1. TiRhCu2 (space group #139), (100) facet, film thickness 7.1 Å: r2SCAN meta-GGA work function 4.43 eV
2. Cr2Rh3Pt4 (space group C2/m), (001) surface, 7.6 Å film: DFT-LDA (remark: not the ground state) work function 4.81 eV
3. Ti4GeC2Bi (space group #187), (11-20) facet, film thickness 7.9 Å: r2SCAN+SOC work function 3.80 eV
4. NbRh5, slab cut parallel to the (100) plane, approx. thickness 8 Å, Hf instead of the outermost Nb: rMS-RPBEl work function 4.44 eV
5. Ti6C5 (space group #12), (110) facet, film thickness 13.1 Å: HSE06 hybrid DFT work function 2.58 eV
6. Ta5Mo4Co, (110) film, about 9 Å thick, with Pt for the outermost Co: r2SCAN meta-GGA work function 4.77 eV
7. La4Sc (space group #139), (110) facet, film thickness 7.7 Å: r2SCAN meta-GGA work function 2.83 eV
8. Ba3RuN3 (space group #176), (0001) facet, film thickness 5.5 Å: HISS work function 2.30 eV